When Fe2TaNbO8 (Imm2) is calculated with DFT (PBEsol) (remark: not the ground state), the volumetric mass density is 6.389 g/cm3, the mean nearest-neighbour (NN) spacing is 1.944 Å, the unit-cell edge length a is 6.621 Å, the unit-cell parameter b is 6.632 Å, the unit cell dimension c is 6.079 Å and the mean distance between the iron site and the 6 closest atoms is 2.024 Å.
We ran DFT (PBEsol) on rhombohedral NbMoN2 (R-3m, #166) and found that its volumetric mass density is 8.834 g/cm3, its mean nearest-neighbour (NN) spacing is 2.166 Å, its unit-cell edge length a is 3.097 Å, its unit cell dimension c is 14.72 Å and its mean distance between the niobium site and the 6 closest atoms is 2.173 Å.
We ran DFT (r2SCAN) on orthorhombic Pb3HfTi2O9 (Cmmm, #65) and found that its volumetric mass density is 8.936 g/cm3, its mean nearest-neighbour (NN) spacing is 2.092 Å, its unit-cell edge length a is 5.661 Å, its unit-cell parameter b is 16.97 Å, its unit cell dimension c is 4.023 Å and its mean distance between the hafnium site and the 6 closest atoms is 2.059 Å.
When tetragonal HfSnS4 (P-4m2, #115) is calculated with DFT (PBEsol), the volumetric mass density is 5.651 g/cm3, the mean nearest-neighbour (NN) spacing is 2.501 Å, the unit-cell edge length a is 4.328 Å, the unit cell dimension c is 6.673 Å and the mean distance between the tin site and the 8 closest atoms is 2.797 Å.
When TiZn (Pm-3m) is measured, a = 3.146 Å (B2 (CsCl type)). We ran DFT (PBEsol) on B2 TiZn and found that its volumetric mass density is 6.304 g/cm3, its mean nearest-neighbour (NN) spacing is 2.686 Å, its unit-cell edge length a is 3.101 Å and its mean distance between the titanium site and the 8 closest atoms is 2.686 Å.
We ran DFT (PBE) on orthorhombic ordered Sn0.5Si0.5 (I212121, #24) and found that its volumetric mass density is 4.421 g/cm3, its mean nearest-neighbour (NN) spacing is 2.525 Å, its unit-cell edge length a is 6.035 Å, its unit-cell parameter b is 6.046 Å and its unit cell dimension c is 12.09 Å.
When tetragonal Cd2MgWO6 (I4/m, #87) is calculated with DFT (PBE), the volumetric mass density is 7.343 g/cm3, the mean nearest-neighbour (NN) spacing is 2.027 Å, the unit-cell edge length a is 5.567 Å, the unit cell dimension c is 7.720 Å and the mean distance between the cadmium site and the 12 closest atoms is 2.787 Å.
We ran DFT (r2SCAN) on GeSi5C6 (P3m1) and found that its volumetric mass density is 3.727 g/cm3, its mean nearest-neighbour (NN) spacing is 1.892 Å, its unit-cell edge length a is 3.103 Å, its unit cell dimension c is 15.23 Å and its mean distance between the germanium site and the 4 closest atoms is 1.941 Å.